Simulation summary

[r²SCAN] K₂OsBr₆ (potassium hexabromoosmate) [C2/m, #12], (110)-oriented surface, 11.7-Å-thick slab: electron affinity χ = 5.16 eV
[rev-vdW-DF2] TaPd₂ [Immm, #71], (010)-oriented surface, 7.7-Å-thick slab (remark: doubtful: it includes the strain energy of another functional's geometry): surface energy σ = 2.74 J m-2
[PET-MAD-S 1.6 (machine-learned potential)] HfPd₂P₂ [P3̄m1, #164]: cell volume per atom = 16.4 Å³/atom
[r²SCAN] Mg₃HgTe₂Se₂ [Cmm2, #35]: formation energy per atom = -0.98 eV/atom
[r²SCAN] huntite-type EuAl₃B₄O₁₂: maximum local spin moment = 6.110 μB
[HISS] Na₂CdSiSe₄ [I4̄2m, #121], (001)-oriented surface, 9.9-Å-thick slab (remark: doubtful: it includes the strain energy of another functional's geometry): surface energy σ = 0.78 J m-2
[rVV10] Nb₂WReSe₈ [Pmm2, #25], Ta at the Re position, substitution level 1/4: substitution energy E_sub = -3.03 eV
[GGA-PBEsol] Cs2Ga2P2O [C2/m]: polycrystalline shear wave velocity = 2.206 km/s, Debye characteristic temperature from elastic data = 251.0 K
[HSE] MnBiS₂Cl [Pnma, #62] (remark: not the ground state): calculated largest spacing between adjacent energy levels near the Fermi level = 2.340 eV, calculated energy gap between occupied and unoccupied states = 2.340 eV, maximum local spin moment = 4.543 μB
[HSE] Hf₃Au₂Al [Fd3̄m, #227], Cu at the Au position, substitution level 1/8 (remark: doubtful: it includes the strain energy of another functional's geometry): substitution energy E_sub = 0.58 eV
[MS1] YAuSi [P6̄m2, #187], (112̄0)-oriented surface, 4.3-Å-thick slab (remark: doubtful: it includes the strain energy of another functional's geometry): surface energy σ = 1.46 J m-2
[GFN1-xTB (tight binding)] B8P6SbAs [Amm2]: incompressibility = 154 GPa
[MACE-MPA-0 (machine-learned potential)] YNi₄Ga₆ [P6̄m2, #187], neutral Ni monovacancy (8-fold site), 33-atom simulation cell, with respect to the elemental phases: energy of formation = 1.16 eV
[GGA-PBEsol] RbAuS2 [P4/mbm], (101) surface, 14.5 Å film: electron affinity χ = 3.36 eV
[GGA-PBEsol] Ba3SrMg2Si4O14 [Cm]: formation energy per atom = -3.07 eV/atom
[GGA-PBEsol] In₄Al₂AsSb₅ [C2, #5]: cell volume per atom = 31.5 Å³/atom
[HSE] La₆OsI₁₀ [P1̄, #2], neutral Os self-interstitial, calculated in a cell of 34 atoms: calculated largest spacing between adjacent energy levels near the Fermi level = 0.423 eV, calculated energy gap between occupied and unoccupied states = 0.423 eV, net spin magnetization integrated over the cell = 2 μB, maximum local spin moment = 0.153 μB
[GGA-PBEsol] NiPd₃Au₂Zn₂ [Fmmm, #69]: cell volume per atom = 14.4 Å³/atom
[r²SCAN] ordered In₀.₈Ga₀.₂N [Imm2, #44], (100)-oriented surface, 5.2-Å-thick slab: surface energy σ = 1.60 J m-2
[r2SCAN+D4] Cu₂InAlTe₄ [I4̄, #82] (remark: doubtful): electron effective mass m* = 0.11 m₀
[DFT-LDA] Mg₉LaGa₃ [P1̄, #2], In at the Mg position (12-fold site), substitution level 1/18: average DOS within approximately ±0.4 eV of the Fermi level = 0.380 states/eV per atom
[r²SCAN] TiVMoCo [F4̄3m, #216]: average DOS within approximately ±0.4 eV of the Fermi level = 0.725 states/eV per atom
[OFR2] Pd₂₅Ge₉ [P3̄, #147]: average DOS within approximately ±0.4 eV of the Fermi level = 0.442 states/eV per atom
[HSEsol] Sr₂CaMoN₄ [Pmn2₁, #31]: calculated largest spacing between adjacent energy levels near the Fermi level = 3.045 eV, calculated energy gap between occupied and unoccupied states = 3.045 eV